Calculated properties

GaAlN2 [P3m1], Pb_Ga (site 1 of 2), site fraction 1/8 by HSEsol → theoretical largest energy gap near the Fermi level 1.832 eV, theoretical gap between the highest occupied and lowest unoccupied levels 0.000 eV
W2MoS4Se2 [P3m1], Vac_Se^{0} (site 1 of 2), 36-atom supercell by r2SCAN+rVV10 → theoretical largest energy gap near the Fermi level 0.285 eV, theoretical gap between the highest occupied and lowest unoccupied levels 0.285 eV